DFT results

| Crystal | System | Method | Pt–P interatomic distance [Å] |
|---|---|---|---|
| gaseous Pt(PF3)⁻ | doublet, anion of: (trifluorophosphine)platinum | ωB97X-D3(BJ) | 2.056 |